{"formula": "Sn3Ti5N", "sg": "P6_3/mcm, #193", "xc": "r²SCAN", "average Bader charge of Ti [e]": 1.22, "average Bader charge of Sn [e]": -1.43, "average Bader charge of N [e]": -1.80}
{"formula": "SnCu2LaN", "sg": "Cmcm, #63", "xc": "r²SCAN", "average Bader charge of La [e]": 1.74, "average Bader charge of Cu [e]": -0.02, "average Bader charge of Sn [e]": -0.11, "average Bader charge of N [e]": -1.59}
{"formula": "TiHgCs2S4", "sg": "Fddd, #70", "xc": "r²SCAN+rVV10", "average Bader charge of Cs [e]": 0.83, "average Bader charge of Hg [e]": 0.44, "average Bader charge of Ti [e]": 1.76, "average Bader charge of S [e]": -0.97}
{"formula": "LaCuAgZn3", "sg": "P-6m2", "xc": "r²SCAN", "average Bader charge of La [e]": 1.44, "average Bader charge of Cu [e]": -0.38, "average Bader charge of Ag [e]": -0.58, "average Bader charge of Zn [e]": -0.16}
{"formula": "C6H10N8O8Zn3", "sg": "P2_1/c, #14", "xc": "r²SCAN+rVV10", "average Bader charge of Zn [e]": 1.37, "average Bader charge of C [e]": 0.93, "average Bader charge of O [e]": -1.26, "average Bader charge of N [e]": -0.47, "average Bader charge of H [e]": 0.42}
{"formula": "Sn2Zr3Sc", "sg": "P-4m2, #115", "xc": "r²SCAN", "average Bader charge of Sc [e]": 1.21, "average Bader charge of Zr [e]": 0.90, "average Bader charge of Sn [e]": -1.95}
{"formula": "Zr4Mg2Sc", "sg": "Cmmm, #65", "xc": "r²SCAN", "average Bader charge of Sc [e]": 0.96, "average Bader charge of Mg [e]": 0.39, "average Bader charge of Zr [e]": -0.43}
{"formula": "PtS2", "sg": "Pnma, #62", "xc": "r²SCAN", "average Bader charge of Pt [e]": 0.53, "average Bader charge of S [e]": -0.26}
{"formula": "Pd2YBa3O9", "sg": "P-3m1, #164", "xc": "r²SCAN", "average Bader charge of Ba [e]": 1.59, "average Bader charge of Y [e]": 2.18, "average Bader charge of Pd [e]": 1.57, "average Bader charge of O [e]": -1.12}
{"formula": "CrB-type PtZr", "xc": "r²SCAN", "average Bader charge of Zr [e]": 1.80, "average Bader charge of Pt [e]": -1.80}
{"formula": "Mn9Mo2Sc", "sg": "C2, #5", "xc": "r²SCAN", "average Bader charge of Sc [e]": 1.56, "average Bader charge of Mo [e]": 0.06, "average Bader charge of Mn [e]": -0.19}
{"formula": "K8P2Po", "sg": "Immm, #71", "xc": "r²SCAN+rVV10", "average Bader charge of K [e]": 0.71, "average Bader charge of P [e]": -2.08, "average Bader charge of Po [e]": -1.53}
{"formula": "Hf2Al3Si2", "sg": "C2/m", "xc": "r²SCAN", "average Bader charge of Hf [e]": 1.27, "average Bader charge of Al [e]": 0.57, "average Bader charge of Si [e]": -2.13}
{"formula": "Na2ClF6", "sg": "P2_1/c, #14", "xc": "r²SCAN", "average Bader charge of Na [e]": 0.91, "average Bader charge of Cl [e]": 1.48, "average Bader charge of F [e]": -0.55}
{"formula": "SnGaCu2Ba", "sg": "P4/nmm, #129", "xc": "r²SCAN", "average Bader charge of Ba [e]": 1.23, "average Bader charge of Cu [e]": -0.39, "average Bader charge of Ga [e]": -0.22, "average Bader charge of Sn [e]": -0.23}
{"formula": "Si2SeS3", "sg": "Cm", "xc": "r²SCAN+rVV10", "average Bader charge of Si [e]": 2.61, "average Bader charge of Se [e]": -1.15, "average Bader charge of S [e]": -1.36}
{"formula": "Mo5W2Nb5", "sg": "C2/m, #12", "xc": "r²SCAN", "average Bader charge of Nb [e]": 0.51, "average Bader charge of W [e]": -0.60, "average Bader charge of Mo [e]": -0.26}
{"formula": "In2ZnBa4", "sg": "I4/mmm, #139", "xc": "r²SCAN", "average Bader charge of Ba [e]": 1.04, "average Bader charge of Zn [e]": -1.17, "average Bader charge of In [e]": -1.50}
{"formula": "Al3Ni2Nd", "sg": "P6/mmm, #191", "xc": "r²SCAN", "average Bader charge of Nd [e]": 1.43, "average Bader charge of Ni [e]": -2.00, "average Bader charge of Al [e]": 0.85}
{"formula": "double perovskite OsScSr2O6", "xc": "r²SCAN", "average Bader charge of Sr [e]": 1.63, "average Bader charge of Sc [e]": 2.08, "average Bader charge of Os [e]": 2.34, "average Bader charge of O [e]": -1.28}
{"formula": "PdBaSi", "sg": "P2_1/c, #14", "xc": "r²SCAN", "average Bader charge of Ba [e]": 1.26, "average Bader charge of Pd [e]": -1.09, "average Bader charge of Si [e]": -0.17}
{"formula": "C4H4O4Pb", "sg": "P21/c", "xc": "r²SCAN+rVV10", "average Bader charge of Pb [e]": 1.52, "average Bader charge of H [e]": 0.07, "average Bader charge of C [e]": 0.83, "average Bader charge of O [e]": -1.28}
{"formula": "V8Nb3Hf", "sg": "P3m1, #156", "xc": "r²SCAN", "average Bader charge of Hf [e]": 1.08, "average Bader charge of Nb [e]": 0.31, "average Bader charge of V [e]": -0.25}
{"formula": "CuYPbSe3", "sg": "Cmcm, #63", "xc": "r²SCAN", "average Bader charge of Pb [e]": 1.07, "average Bader charge of Y [e]": 1.93, "average Bader charge of Cu [e]": 0.29, "average Bader charge of Se [e]": -1.10}